We ran RPBE on the Al–vacancy pair in fcc copper (at the global minimum of its migration energy profile) (remark: a rival form or path lies close; the same calculation in PBEsol missed its lab check) and found that its lowest eigenvalue of the elastic dipole tensor (positive for lattice expansion) is -1.7 eV, its P_2, elastic dipole tensor eigenvalue with P_1 ≤ P_2 ≤ P_3 (positive for expansion) is -1.7 eV and its maximum eigenvalue of the elastic dipole tensor P_ij (positive = expansive) is -1.2 eV.

We ran PBEsol ΔSCF on r²SCAN+rVV10 geometries on a Zr atom (in C8H24N4Zr; bonded to 4 N, and to Cl of the surface) of reacted Zr(NMe2)4 (split into C6H18ClN3Zr (with Cl from the slab, with no bond to the surface) and C2H6N (on Si)) on silicon (100) surface in the 2×1 reconstruction with one chlorine atom bonded to each dimer atom (adsorbed at an areal density of 0.85/nm²) (remark: its lab check passed, but had no case like this; its calibration, in a metal, may not carry over; other products may be lower; less sure for a transition metal in a compound) and found that its Zr 3d5/2 BE (vs. E_vac of the adsorbate-free surface, one-point calibration to experiment) is 185.42 eV.

We ran HISS + one-dimensional multiphonon theory with HSE06 coupling on Zn at the Ga position in hexagonal gallium(III) nitride (spin-polarized, total moment 1 μB at charge state 0 and 0 μB at charge state -1) (remark: from an extrapolated curve; near or past the s-wave limit, so it only shows fast capture; such values missed their lab check badly, and real capture can be far faster) and found that its hole trapping cross-section at 300 K, direct multiphonon mechanism, trap charge -1 before capture is 6.3e-12 cm².

We ran PBEsol ΔSCF on r²SCAN geometries on Ti on Hf's site next to interstitial H in monoclinic HfO2 (P21/c) (charge +1, atom: Hf with 7 O at 2.06 to 2.21 Å and 1 H at 2.46 Å, 2.5 Å from the defect) (remark: such values missed their lab check, which had only other elements; the frozen core may make Hf's shifts 10 to 20% too large) and found that its Hf 4f core-level shift relative to the perfect crystal is 0.39 eV.

We ran HSE06+rVV10 on r²SCAN+rVV10 geometries on single Y atom on freestanding pristine monolayer 1T-TiS2 (remark: not checked against measurements) and found that its ΔE‡ for passage through the sheet, relative to the landing site is 3.01 eV.

When a shorted metal-ferroelectric-metal structure of Pca2_1 Hf0.5Zr0.5O2(001) with Mo(110) as top and bottom electrodes (8 cation planes thick, ordered alloy, at -2% biaxial strain, bcc Mo strained to fit the film, abrupt single-domain model, polarization counted from cubic fluorite, at the interface that the polarization points away from) is calculated with r²SCAN+rVV10 (remark: not checked against measurements), the interfacial Zr–Mo contact density (Zr in the film, Mo in the electrode) is 11.8 per nm², the shortest Zr(film)–Mo(electrode) distance is 2.94 Å and the mean contact distance d(Zr_film–Mo_electrode) is 3.32 Å.

When the model's only Ti atom bonded to two Al, two O and one C in the electrode in a stack of monoclinic HfO2(001) sandwiched between Ti3AlC(001) electrodes is calculated with PBEsol on r²SCAN geometries (remark: atoms' shifts narrowly missed their lab check; one small model of the interface; the stack's own moments are left out), the initial-state core-level binding-energy shift (CLS) of Ti 2p relative to the mean for the electrode's interior sites is 0.80 eV.

When gaseous CHClBr2⁻ (doublet, in loosely held pieces, anion of: dibromochloromethane) is calculated with ωB97X-D3(BJ), the Hirshfeld atomic spin population of hydrogen is 0.04, the Hirshfeld atomic spin population of chlorine is 0.15, the lowest Hirshfeld spin population on a single Br atom is 0.00 and the maximum Hirshfeld net spin (α − β) at any one bromine centre is 0.14.

We ran optB88-vdW//rev-vdW-DF2 on the reaction cyclo[CH2CH2CH2CH2CH2]* → cyclo[CH2CH2CH2CH2CH]* + H* on Al-terminated Al3Ti(110) (remark: the same calculation in rev-vdW-DF2 missed its lab check) and found that its E_a from the adsorbed reactant is 1.56 eV and its saddle-point energy with respect to the gaseous reactant is 1.09 eV.

When the etch step *In + *OH + HF(g) → *In-F + H2O(g) (HF turning OH into H2O, with its F going to In; once the site has reacted with 1 HF) on adsorbate-free amorphous InGaZnO4 (in-plane supercell area: 1.16 nm2) is calculated with r²SCAN+rVV10 (remark: one patch of a glass that a learned potential made), the Bader charge of the reacting In atom in the activated complex is 1.96 e, the Bader charge of the reacting O atom in the activated complex is -1.29 e, the Bader charge of the reacting Ga atom in the activated complex is 1.94 e, the Bader charge of the reacting F atom in the activated complex is -0.74 e and the Bader charge of the reacting H atom in the activated complex is 0.70 e.

When ZrO2:Ti (Pca2₁, Ti on 6.25% of cation sites) ((001) film, -1% biaxial strain, Zr30Ti2O64 SQS cell, single domain, axis 1 = long axis, axis 3 ∥ P (fluorite reference)) is calculated with r²SCAN (remark: not checked against measurements), the elastic tensor component C44 is 85 GPa, the elastic tensor component C55 is 80 GPa and the elastic tensor component C66 is 126 GPa.

When a Zn atom (bonded to 4 O; 3.75 Å from the defect) at an O vacancy holding one H (charge +1; as H on metal; the missing O was bonded to 3 In and 1 Ga; nearest metals Ga at 2.1 Å, In at 2.2 Å, In at 2.3 Å, In at 2.6 Å and Zn at 3.6 Å) in amorphous In-Ga-Zn oxide (In:Ga:Zn = 3:2:1) is calculated with r²SCAN (remark: not checked against measurements; a learned potential made the glass; without the cell's charged background, about 0.2 eV higher per unit of positive charge; with the core hole its sign may differ), the Zn 1s binding energy shift without final-state effects, relative to the Zn average in the defect-free film is 0.59 eV and the ΔE_B(Zn 1s, initial state) with respect to the same site in the defect-free cell is 0.08 eV.